When the band of the antisymmetric Si-H stretch of SiH2 bonded to two Si (one mode per cell) at the reacting site after the step SiH2(g) → SiH2* (at the two atoms of one dimer (bare Si and bare Si)) on clean Si(001)-2×1 (2.4 nm² cell) is calculated with r2SCAN+rVV10 (remark: the product may have lower forms), the mean length of the bonds involved in the stretch is 1.483 angstrom and the bond-parallel Cartesian force constant k∥ between the two bonded atoms is 17.0 eV/Å².
When the band of the antisymmetric Si-O stretch of O bonded to two Si (mixed with the rock of CH3 bonded to N; one mode per cell) at the reacting site after the step O-H* + SiMe3(NMe2) → O-SiMe2(NMe2)* + CH4 on amorphous SiO2 surface with 4.1 OH groups per nm² (1.5 nm² cell) is calculated with r2SCAN+rVV10 (remark: one small patch, and a learned potential made the glass; the product may have lower forms), the mean length of the bonds involved in the stretch is 1.619 angstrom.
We ran r2SCAN+rVV10 on the band of the antisymmetric Si-Cl stretch of Cl bonded to Si (mixed with the skeletal bend at Si bonded to three Cl and O; 2 modes per cell) at the reacting site after the step O-H* + SiCl4 → O-SiCl3* + HCl on hydroxylated α-Al2O3(0001), with 15.3 bridging OH per nm² (1.4 nm² cell) (remark: the product may have lower forms) and found that its mean length of the bonds involved in the stretch is 2.062 angstrom and its bond-parallel Cartesian force constant k∥ between the two bonded atoms is 12.8 eV/Å².